1. F diffusion along the Σ5(210)[001] symmetric tilt GB in bcc W: DFT-PBEsol (remark: the same calculation in r2SCAN missed its lab check) E(substitutional F) − E(most stable F state there) 0.00 eV, energy difference between interstitial F and the most stable state of F there 0.20 eV
2. reaction Ni(EtCp)* → Ni* + (EtCp)* on Ni/Si-terminated NiSi(010) (axes b < a < c): RPBE//rev-vdW-DF2 (remark: this method puts whole depositions too far uphill) reaction energy for separately adsorbed reactants and products -0.16 eV
3. O vacancy with added F near the interface of SiO₂ on Si₀.₇₅Ge₀.₂₅(001) strained to Si, 5.6 Å from interface 1 on the amorphous SiO₂ side: TASK (remark: one site in one model; the same calculation in HSE06 missed its lab check) Et − Ev (+1/0), Si₀.₇₅Ge₀.₂₅ 0.71 eV, Et − Ev (0/-1), Si₀.₇₅Ge₀.₂₅ 0.64 eV
4. SiH₄ on Si-terminated tetragonal WSi₂(112) with 16.9 preadsorbed F atoms per nm², surface cell area 1.24 nm²: rev-vdW-DF2 (remark: the surface itself rearranges; the layer has a lower arrangement that the search missed; may include a further rebuilding of the surface) d_Si–H of the adsorbed species 1.49 angstrom
5. adsorbate-free Rh (111) facet, Si atom (bonded to C and 3 Cl) of intact adsorbed SiMeCl3, at a coverage of 1.01/nm²: r²SCAN on r²SCAN+rVV10 geometries (remark: at best metastable, as a reacted form is lower) initial-state Bader charge of Si (no core hole) 2.83 e, net Bader charge of the core-ionized silicon atom, core-hole charge included 1.91 e, adsorbate's uptake of Bader electrons in response to core ionisation (overstates the charge transfer) 0.67
6. fluorinated α-Al₂O₃(0001) with 10.2×10¹⁴ F/cm², top Al atom (originally bonded to 3 F and 3 O) carrying 1 NMe2 (the surface has 1 F fewer), reconstructed surface, 1.37 nm² cell: r²SCAN+rVV10 (remark: the surface has many rebuilt forms, and lower ones may exist) outward atomic displacement of Al 0.06 angstrom
7. hydroxylated α-cristobalite SiO₂(101) with 4.9 single silanols per nm², reaction O-Mn(EtCp)* + H2O → O-Mn(OH)* + EtCpH (co-reactant's ligand exchange; following O-H* + Mn(EtCp)2 → O-Mn(EtCp)* + EtCpH; the grafted Mn is bonded to one O and one OH of the surface), 1.63 nm² surface cell: r²SCAN+rVV10 length of the newly formed Mn-O bond in the product 1.90 angstrom
8. Si₂H₆(ads) → SiH₃SiH₂(ads) + H(ads) on MoSi₂(112) (tetragonal, Si termination, I precoverage 5.6 nm⁻²), surface cell area 1.24 nm²: harmonic transition-state theory on rev-vdW-DF2 (remark: this method missed its lab check on clean surfaces' barriers; the barrier may be far too high, as the path may not begin at the reactant's lowest pose; the surface itself rearranges; the layer rearranges into a higher form than its reference, and a lower one may exist; the search may have missed a lower arrangement of the layer) log10 of the probability of reaction per impinging gas molecule at 300 °C, provided the layer does not block it -7.8
9. amorphous Ga-Zn-O with Ga:Zn = 1:1, random atom, no defects introduced: LAK ΔSCF on r²SCAN geometries (remark: not checked against measurements; a learned potential made the glass) avg. ΔBE(Ga 2p) (16 sites, vs. mean Ga BE of the defect-free film) -0.02 eV, Ga 2p binding energy minus its mean over Ga atoms in the defect-free film, lowest of 16 sites -0.40 eV, Ga 2p binding energy minus its mean over Ga atoms in the defect-free film, highest of 16 sites 0.39 eV, Ga 2p XPS BE shift variability between sites (1 SD, n = 16) 0.22 eV, Ga 2p core-level shift (CLS) averaged over the 13 sites with 4 O as bonded neighbours and referenced to the mean Ga binding energy in the defect-free film 0.00 eV, Ga 2p core-level shift (CLS) averaged over the 3 sites with 5 O as bonded neighbours and referenced to the mean Ga binding energy in the defect-free film -0.12 eV
10. bare C54-TiSi2(001), surface Ti atom (bonded to 8 Si, and to C and Ru of the adsorbate; level with the adsorbate-free surface's top heavy atom; one of 2 alike) beside intact adsorbed RuCp2, coverage 0.64 per nm²: RPBE ΔSCF on r²SCAN+rVV10 geometries (remark: its lab check passed, but had no case like this; the thin slab distorts; the surface is metastable, as it has a lower form; partly dissociated, with a bond stretched by over 18%; a bond of the surface opens) Ti 2p3/2 CLS relative to the substrate component 0.60 eV
11. Nb (Im-3m), Be migration by the vacancy mechanism, on Nb's site, paired with a vacancy of Nb: DFT-r2SCAN (remark: not checked against measurements) barrier to long-range 3D migration 1.06 eV, highest transition-state energy among the impurity hops, referenced to the ground-state impurity–vacancy complex 1.06 eV, vacancy–solute binding energy, positive for attraction 0.44 eV
12. gas-phase Sc(N(CH₃)₂)3 + CH₃ -> Sc(CH₃NCH₂)(N(CH₃)₂)2 + CH₄: transition-state theory with Eckart tunneling on r²SCAN-D4//ωB97X-D3(BJ) (remark: not checked against measurements) log₁₀[k∞(100 °C)/(cm³ molec⁻¹ s⁻¹)] -10.6, log₁₀[k∞(200 °C)/(cm³ molec⁻¹ s⁻¹)] -11.1, log₁₀[k∞(300 °C)/(cm³ molec⁻¹ s⁻¹)] -11.4, log₁₀[k∞(400 °C)/(cm³ molec⁻¹ s⁻¹)] -11.6